Computed values

[vdW-DF-C09] TiZn3 intermetallic (No. 194), (0001)-oriented surface, 8.5-Å-thick slab: surface energy σ = 2.1 J/m2
[LDA] UCuGa (P63/mmc), (10-10) surface, 4.0 Å film: DOS near EF (about ±0.2 eV) = 1.853 states/eV per atom, near-EF spin polarization = 29.27 %, largest on-site spin moment = 1.942 Bohr magnetons
[GGA-PBEsol] Ta11Mo5 intermetallic (No. 6), neutral molybdenum antisite on the tantalum site (site 2 of 8), in the tantalum-rich limit, using a cell of 32 atoms: defect formation energy = -0.1 eV
[r2SCAN+SOC] ordered Hf0.8Zr0.2S1.6Te0.4 (No. 156), selenium atom occupying a sulfur lattice site (site 2 of 8), 1 of 24 replaced (remark: doubtful: it includes the strain energy of another functional's geometry): substitutional energy = 0.4 eV